Calculated properties

Task: estimate the DFT-r2SCAN result for a neutral vacancy on the Cl sublattice (VCl) (1-fold site) in manganese tetrachloride in #13 (supercell of 30 atoms, under chlorine-rich conditions) (remark: doubtful: it includes the strain energy of another functional's geometry).
Answer: E_form 0.50 eV

Task: estimate the DFT-r2SCAN result for a neutral vacancy on the Sr sublattice (VSr) in SrZn3Ga intermetallic in #107 (25-atom supercell, elemental reference states).
Answer: E_form 3.30 eV

Task: estimate the DFT-HSE06 result for a neutral vacancy on the Mg sublattice (VMg) (site 3 of 3) in CaMg6Cu6 intermetallic in #12 (26-atom supercell, elemental reference states) (remark: doubtful: it includes the strain energy of another functional's geometry).
Answer: E_form 0.86 eV

Q: What does DFT-r2SCAN give for a neutral vacancy on the P sublattice (VP) (next to 2 Sc and 4 Y) in Y4ScP5 (yttrium scandium phosphide) in #87 (30-atom supercell, elemental reference states)?
A: The E_form is 3.27 eV.

Task: estimate the DFT-r2SCAN result for a neutral Al interstitial (Al_{i}) in Sr2Zn3Al4Si (strontium zinc aluminum silicide) in #115 (30-atom supercell, elemental reference states).
Answer: E_form 3.36 eV

Task: estimate the HSE06+D3(BJ) result for a neutral F interstitial (F_{i}) in Ti2CF2 in #164 (35-atom supercell, elemental reference states) (remark: doubtful: it includes the strain energy of another functional's geometry).
Answer: E_form -2.36 eV

Task: estimate the DFT-PBEsol result for a neutral Te vacancy in In4TeS3 in Pm (32-atom cell, from the pure elements).
Answer: E_form 1.38 eV

Task: estimate the DFT-PBEsol result for neutral Pt on the Ru site (PtRu) in RuRhPt6 intermetallic in #123 (32-atom supercell, elemental reference states).
Answer: E_form -0.15 eV

Q: What does PET-OMAD-S (machine-learned potential) give for a neutral interstitial Li atom (Li_{i}) in Ba3Sc2O7 (barium scandium oxide) in #139 (60-atom supercell, elemental reference states)?
A: The E_form is -2.18 eV.

Q: What does DFT-HSE06 give for a neutral vacancy on the Ge sublattice (VGe) in GeSi5 in #186 (supercell of 48 atoms, under germanium-rich conditions) (remark: doubtful: it includes the strain energy of another functional's geometry)?
A: The E_form is 4.38 eV.

Task: estimate the BEEF-vdW result for a neutral Cu interstitial (Cu_{i}) in CuTa4Te4Se4 in #119 (26-atom supercell, elemental reference states) (remark: doubtful: it includes the strain energy of another functional's geometry).
Answer: E_form 0.51 eV

Q: What does PET-OMAD-S (machine-learned potential) give for a neutral vacancy on the Zr sublattice (VZr) (next to 3 Pd, 12 Zn and 1 Zr) in Zr3PdZn8 intermetallic in #8 (36-atom supercell, elemental reference states)?
A: The E_form is 2.34 eV.

Task: estimate the DFT-r2SCAN result for a neutral Mo vacancy (site 1 of 3) in NbW6Mo5 in Immm (24-atom cell, from the pure elements).
Answer: E_form 4.17 eV

Q: What does DFT-r2SCAN give for a neutral vacancy on the In sublattice (VIn) in CaAuAgIn intermetallic in #216 (32-atom supercell, elemental reference states) (remark: doubtful)?
A: The E_form is 1.53 eV.

Q: What does r2SCAN+SOC give for neutral Se on the Hg site (SeHg) (next to 4 S) in Zn2Hg2S3Se in #8 (32-atom supercell, elemental reference states) (remark: doubtful: it includes the strain energy of another functional's geometry)?
A: The E_form is 2.12 eV.

Task: estimate the PET-OMat-S+D3(BJ) (machine-learned potential) result for a neutral As-on-Ga antisite (site 3 of 4) in Ga8P7As in R3 (32-atom cell, from the pure elements).
Answer: E_form 1.42 eV

Task: estimate the PET-MAD-S 1.6 (machine-learned potential) result for a neutral vacancy on the Sc sublattice (VSc) (14-fold site) in Sc3PdAg2 intermetallic in #123 (24-atom supercell, elemental reference states).
Answer: E_form 1.93 eV

Q: What does DFT-PBEsol give for neutral Te on the Ge site (TeGe) in Y8Ge3SbTe4 in #166 (32-atom supercell, elemental reference states)?
A: The E_form is -0.94 eV.

Q: What does DFT-r2SCAN give for a neutral vacancy on the Ca sublattice (VCa) in CaRh2Ge2 (calcium rhodium germanide) in #139 (25-atom supercell, elemental reference states)?
A: The E_form is 3.33 eV.

Q: What does PET-OMat-S (machine-learned potential) give for neutral Sr on the Ba site (SrBa) in Li2BaSrSb2 (lithium barium strontium antimonide) in #164 (24-atom supercell, elemental reference states)?
A: The E_form is 0.10 eV.

Task: estimate the DFT-PBEsol result for neutral Pb on the K site (PbK) in PbCuK2N6O12 in #69 (44-atom supercell, elemental reference states).
Answer: E_form 2.52 eV

Task: estimate the SevenNet-l3i5 (machine-learned potential) result for a neutral interstitial H atom (H_{i}) in Sc2TiZnN (scandium titanium zinc nitride) in #123 (30-atom supercell, elemental reference states).
Answer: E_form -0.37 eV

Q: What does DFT-HSE06 give for neutral Al on the Cu site (AlCu) in AgCuAl4 intermetallic in #156 (24-atom supercell, elemental reference states) (remark: doubtful: it includes the strain energy of another functional's geometry)?
A: The E_form is -0.23 eV.

Q: What does PET-OMat-S (machine-learned potential) give for a neutral vacancy on the N sublattice (VN) (site 1 of 5) in Ga5InN5As in #8 (36-atom supercell, elemental reference states)?
A: The E_form is 1.45 eV.

Q: What does DFT-r2SCAN give for a neutral interstitial H atom (H_{i}) in cubic potassium tantalum oxide (40-atom supercell, elemental reference states) (remark: doubtful: it includes the strain energy of another functional's geometry)?
A: The E_form is 1.45 eV.

Task: estimate the DFT-r2SCAN result for a neutral interstitial N atom (N_{i}) in MgPd2Zn intermetallic in #139 (32-atom supercell, elemental reference states).
Answer: E_form 1.77 eV

Task: estimate the rev-vdW-DF2 result for a neutral Te interstitial in ZrPdTe4 in P-3m1 (24-atom cell, from the pure elements).
Answer: E_form 2.62 eV

Q: What does HSE06+D3(BJ) give for neutral W on the Se site (WSe) (site 1 of 4) in TaW3Se8 (tantalum tungsten selenide) in #44 (24-atom supercell, elemental reference states) (remark: doubtful: it includes the strain energy of another functional's geometry)?
A: The E_form is 5.06 eV.

Task: estimate the rVV10 result for a neutral S interstitial (S_{i}) in W3NbS7Se in #8 (24-atom supercell, elemental reference states) (remark: doubtful: the cells may differ in a second way, such as a distortion that only some of them made, so their differences needn't come from the stated change).
Answer: E_form 2.45 eV

Task: estimate the mBEEF result for a neutral In vacancy (site 2 of 4) in In4Al3P6As in R3m (42-atom cell, from the pure elements) (remark: doubtful: it includes the strain energy of another functional's geometry).
Answer: E_form 4.86 eV

Task: estimate the PET-OMat-S (machine-learned potential) result for a neutral Ga vacancy (site 1 of 4) in In4Ga4P7As in P1 (32-atom cell, from the pure elements).
Answer: E_form 3.58 eV

Q: What does DFT (LDA) give for a neutral interstitial He atom (He_{i}) in Hf4GePN2 in #187 (32-atom supercell, elemental reference states) (remark: doubtful: it includes the strain energy of another functional's geometry)?
A: The E_form is 2.43 eV.